Calculated properties

AgCuN₄Sb₂ [I4̄]; MACE-MPA-0 (machine-learned potential); incompressibility: 104 GPa